* SrNi2TeO6 (space group R3): r²SCAN+U distance to the next valence band of its spin 0.06 eV
* SrAgZn2F8 (space group I-4): r²SCAN other spins edge below the valence band top 0.22 eV, other spins edge above the conduction band bottom 4.01 eV
* ScMnPt2 (space group I4/mmm): r²SCAN resistivity times mean free path along worst axis 30.1 ×10⁻¹⁶ Ω m², spin polarisation of current -1 %
* Y3Mg2VS8 (space group R-3m): r²SCAN energy above hull 58 meV/atom, cohesive energy 5.08 eV/atom, density 3.17 g/cm³
* Hf4V3Mn5 (space group Amm2): r²SCAN nearest neighbours (V–Mn) 2.46 Å, nearest neighbours (Hf–Mn) 2.86 Å, nearest neighbours (Hf–V) 2.92 Å
* Ti3Au4Sn4 (space group I-42m): r²SCAN elastic constant (C11) 138 GPa, elastic constant (C12) 94.9 GPa, elastic constant (C13) 89.8 GPa, elastic constant (C33) 133 GPa, elastic constant (C44) 48.9 GPa, elastic constant (C66) 52.4 GPa
* NaSrNpBr6 (space group P-31c): r²SCAN+rVV10 net magnetic moment 0.44 μB/atom
* GdPt2In (space group P6_3/mmc): r²SCAN bulk modulus 131 GPa
* Sc3Ni2In4 (space group P-6): r²SCAN plasma frequency 2.91 eV, rms Fermi velocity 4.86 ×10⁵ m/s, resistivity times mean free path 29.5 ×10⁻¹⁶ Ω m², lowest plasma frequency 1.01 eV, highest plasma frequency 4.83 eV, resistivity times mean free path along best axis 10.9 ×10⁻¹⁶ Ω m²
* YAgSnTe3 (space group Cmcm): r²SCAN+rVV10 shifted to the HSE06 gap calculated onset above band gap 0.96 eV, onset of direct absorption at 10 per μm 1.90 eV, direct absorption at 589 nm 20 per μm, efficiency of an ideal solar cell 0.5 μm thick by direct absorption 9.0 %
* URhGe2 (space group Immm): r²SCAN density 10.5 g/cm³
* Ba2Mn(OH)6 (space group P2_1/c): HSE06 calculated least direct gap 3.96 eV
* Ta4GeC2S (space group P-6m2): r²SCAN field gradient Vzz (Ge) -10.5 ×10²¹ V/m², field gradient's asymmetry (Ge) 0.00, quadrupole coupling size (Ge) 49.9 MHz, highest NQR line (Ge) 8.31 MHz, field gradient Vzz (C) 0.22 ×10²¹ V/m², field gradient's asymmetry (C) 0.00
* SrLaFeVO6 (space group P1): r²SCAN+U electrons per atom (filled shells, La 5d) 1.2, band centre from the valence band top (filled shells, La 5d) -4.03 eV, electrons per atom (filled shells, La 4f) 0.2, band centre from the valence band top (filled shells, La 4f) -3.07 eV, electrons per atom (filled shells, Fe 3d) 5.6, band centre from the valence band top (filled shells, Fe 3d) -6.58 eV
* Li3ScU2Se6 (space group C2/m): r²SCAN net magnetic moment 0.50 μB/atom
* SrTmSi4N7 (space group P6_3mc): r²SCAN shifted to the HSE06 gap refractive index at long wavelengths 2.11, electronic permittivity 4.44, refractive index at 589 nm 2.15, birefringence at long wavelengths 0.010, birefringence at 589 nm 0.013, Abbe number 36
* SrCa2Ga6 (space group P6/mmm): r²SCAN electrons per atom (filled shells, Ga 4s) 1.1, band centre from the Fermi level (filled shells, Ga 4s) -6.61 eV, electrons per atom (filled shells, Ga 4p) 2.6, band centre from the Fermi level (filled shells, Ga 4p) -2.28 eV
* K3Np2O7 (space group P-1): r²SCAN+U net magnetic moment 0.00 μB/atom
* C12H24Cl2N4NiO18Sr2 (space group P-1): r²SCAN+U+rVV10 hole mass (at 8° from the normal to the ab plane) 5.8 m_e, hole mass (at 4° from a) 31 m_e
* Cs4K2BiP (space group P-6m2): r²SCAN+rVV10 electrons per atom (filled shells, Bi 6p) 4.8, band centre from the valence band top (filled shells, Bi 6p) -0.43 eV, electrons per atom (filled shells, P 3p) 4.7, band centre from the valence band top (filled shells, P 3p) -0.33 eV
* Ti2Pd3Cu4 (space group C2/m): r²SCAN elastic constant (C44) 74.1 GPa, elastic constant (C55) 61.3 GPa, elastic constant (C66) 95.9 GPa, elastic constant (C15) 26.5 GPa, elastic constant (C25) 1.2 GPa, elastic constant (C35) -19.0 GPa
* Ca3PtZn2 (space group Pnma): r²SCAN electrons per atom (filled shells, Pt 5d) 9.5, band centre from the Fermi level (filled shells, Pt 5d) -3.33 eV, electrons per atom (filled shells, Zn 3d) 10, band centre from the Fermi level (filled shells, Zn 3d) -7.40 eV
* La3Pd2Cu (space group P4/mmm): r²SCAN formation energy -0.55 eV/atom
* NiZr3S6 (space group R-3): r²SCAN mean Bader charge (Ni) 0.67 e, mean Bader charge (Zr) 2.05 e, mean Bader charge (S) -1.14 e